* monoclinic C<sub>4</sub>H<sub>9</sub>Cl<sub>2</sub>N<sub>3</sub>Pt (space group No. 15): r²SCAN+rVV10 energy above hull 148 meV/atom, cohesive energy 4.28 eV/atom, density 2.93 g/cm³, formation energy with spin-orbit coupling -0.326 eV/atom
* tetragonal Y<sub>3</sub>TiPd<sub>12</sub> (space group No. 123): r2SCAN formation energy -0.82 eV/atom
* monoclinic NbNiS<sub>2</sub> (space group No. 14): r²SCAN+rVV10 electrons per atom (filled shells, Ni 3d) 8.8, band centre from the Fermi level (filled shells, Ni 3d) -2.15 eV, electrons per atom (filled shells, Nb 4d) 4.2, band centre from the Fermi level (filled shells, Nb 4d) -3.54 eV, electrons per atom (filled shells, S 3p) 4.5, band centre from the Fermi level (filled shells, S 3p) -4.51 eV
* triclinic C<sub>24</sub>H<sub>44</sub>Cu<sub>2</sub>O<sub>10</sub> (space group No. 2): r²SCAN+rVV10 volume 9.1 Å³/atom
* triclinic Hf<sub>7</sub>SiO<sub>16</sub> (space group No. 2): r2SCAN mean electron effective mass 4.40 m_e
* tetragonal Ta<sub>2</sub>RhCu (space group No. 99): r2SCAN wavelength (dip in reflectance) 620 nm, reflectance (dip in reflectance) 47 %
* rhombohedral TaCo<sub>3</sub> (space group No. 166): r2SCAN absorption of a small sphere in water (400 to 700 nm) 6.7 μm²/μm³, absorption of a small sphere in water (700 to 1350 nm) 2.7 μm²/μm³
* CdMnInCl5 (space group C2/c): r²SCAN+U+rVV10 shifted to the HSE06 gap onset of direct absorption at 1 per μm 4.13 eV, calculated onset above band gap 0.30 eV, onset of direct absorption at 10 per μm 4.81 eV, direct absorption at 589 nm 0.00 per μm, efficiency of an ideal solar cell 0.5 μm thick by direct absorption 0.0 %
* orthorhombic MoCrRhIr (space group No. 47): r2SCAN volume 14.1 Å³/atom
* YMg4Ag (space group Pmma): r2SCAN bulk modulus 50 GPa
* Mn3Sb2O4I4 (space group Cmce): r²SCAN+U+rVV10 electron mass (along a) 0.84 m_e, electron mass (along c) 2.7 m_e, electron mass (along b) 21 m_e
* tetragonal RbCaCl<sub>3</sub> (space group No. 140): r²SCAN+rVV10 electron mass (in the ab plane) 0.43 m_e, electron mass (along c) 0.44 m_e
* hexagonal CaPd<sub>2</sub>Au<sub>3</sub> (space group No. 191): r2SCAN absorption of a small sphere in water (400 to 700 nm) 20 μm²/μm³, absorption of a small sphere in water (700 to 1350 nm) 6.4 μm²/μm³
* NaZnUN3 (space group P21/m): r²SCAN shifted to the HSE06 gap calculated onset above band gap 0.34 eV, onset of direct absorption at 10 per μm 3.06 eV, direct absorption at 589 nm 0.00 per μm, efficiency of an ideal solar cell 0.5 μm thick by direct absorption 9.4 %
* Sr3Cu2Ag4 (space group C2/m): r2SCAN unscreened plasma energy of free electrons 4.96 eV, least unscreened plasma energy over polarisations 4.02 eV, lowest plasmon 7.22 eV, plasmonic quality −ε1/ε2 at 633 nm 0.54, sunlight absorbed by an opaque piece 37 %, daylight through a 10 nm film 38 %
* hexagonal Hf<sub>2</sub>NiP<sub>2</sub> (space group No. 194): r2SCAN field gradient Vzz (Hf) -1.88 ×10²¹ V/m², field gradient's asymmetry (Hf) 0.00, quadrupole coupling size (Hf) 153 MHz, highest NQR line (Hf) 32.8 MHz, field gradient Vzz (Ni) 0.04 ×10²¹ V/m²
* rhombohedral Mg<sub>2</sub>Pt<sub>3</sub>Al<sub>2</sub> (space group No. 166): r2SCAN field gradient Vzz (Mg) -1.35 ×10²¹ V/m², field gradient's asymmetry (Mg) 0.00, quadrupole coupling size (Mg) 6.48 MHz, highest NQR line (Mg) 1.94 MHz, field gradient Vzz (Al) 2.45 ×10²¹ V/m², field gradient's asymmetry (Al) 0.00
* trigonal BaSrCu<sub>2</sub>As<sub>2</sub> (space group No. 164): r2SCAN absorption of a small sphere in water (400 to 700 nm) 12 μm²/μm³, absorption of a small sphere in water (700 to 1350 nm) 1.1 μm²/μm³
* Fe5GaAl4 (space group P4/mmm): r2SCAN log moment slope with log volume 0.85, hydrostatic bulk modulus 140 GPa
* Sr2CaSn8 (space group C2/m): r2SCAN electrons per atom (filled shells, Sn 5s) 1.6, band centre from the Fermi level (filled shells, Sn 5s) -6.94 eV, electrons per atom (filled shells, Sn 5p) 2.8, band centre from the Fermi level (filled shells, Sn 5p) -2.51 eV
* Cs2RbFe(CN)6 (space group P21/c): r2SCAN site moments (Fe) 0.87 μB
* C10H6CdN12 (space group I41/amd): r²SCAN+rVV10 shifted to the HSE06 gap refractive index at long wavelengths 1.77, electronic permittivity 3.14, refractive index at 589 nm 1.82, birefringence at long wavelengths 0.296, birefringence at 589 nm 0.341, Abbe number 23
* monoclinic Ba<sub>3</sub>In<sub>4</sub>Al<sub>2</sub> (space group No. 12): r2SCAN (remark: metallic, and in good metals electrons carry most of the heat) bulk over shear modulus 1.48, longitudinal sound speed 3.68 km/s, transverse sound speed 2.19 km/s, mean sound speed 2.43 km/s, Debye temperature 222 K, minimum lattice thermal conductivity 0.42 W/(m K)
* tetragonal ZrTiCu<sub>2</sub>Sn<sub>4</sub> (space group No. 99): r2SCAN plasma frequency 3.85 eV, rms Fermi velocity 4.36 ×10⁵ m/s, resistivity times mean free path 15.5 ×10⁻¹⁶ Ω m², lowest plasma frequency 3.14 eV, highest plasma frequency 4.16 eV, resistivity times mean free path along best axis 13.8 ×10⁻¹⁶ Ω m²
* orthorhombic La<sub>2</sub>Pd<sub>5</sub>Zn<sub>4</sub> (space group No. 69): r2SCAN interband ε2 (0.5 eV) 91, interband ε2 (0.75 eV) 51, interband ε2 (1 eV) 36, interband ε2 (1.25 eV) 28, interband ε2 (1.5 eV) 24, interband ε2 (2 eV) 13
* K3Ce3HfSe8 (space group R-3m): r²SCAN+rVV10 magnetisation 0.073 T
* EuY2Te4 (space group P2/m): r²SCAN+rVV10 site moments (Eu) 6.86 μB
* rhombohedral CaAu<sub>2</sub>Al (space group No. 166): r2SCAN states at the Fermi level 0.43 per eV per atom
* tetragonal Ba<sub>2</sub>SnTe<sub>2</sub>F<sub>2</sub> (space group No. 115): r²SCAN+rVV10 energy above hull 84 meV/atom, cohesive energy 4.52 eV/atom, density 5.34 g/cm³, formation energy with spin-orbit coupling -2.420 eV/atom
* orthorhombic Na<sub>2</sub>AuP (space group No. 63): r2SCAN shear modulus 17.0 GPa, Young's modulus 44.0 GPa, Poisson ratio 0.30, density 5.33 g/cm³, hydrostatic bulk modulus 34.7 GPa, universal anisotropy index 3.1
* Ca2YbCu2O4Br2 (space group I4/mmm): r²SCAN+rVV10 net magnetic moment 0.00 μB/atom
* monoclinic RbNaSrBr<sub>4</sub> (space group No. 11): r²SCAN+rVV10 electron mass (at 17° from a) 0.41 m_e, electron mass (across that direction) 0.39 m_e